rhombohedral BaFe2SnO6 (R3) by DFT-PBE -> magnetic moment per atom 0.00 μB per atom
orthorhombic HfNbTi2O8 (Cmm2), external pressure of 10 GPa by optB88-vdW -> magnetic moment per atom 0.05 μB per atom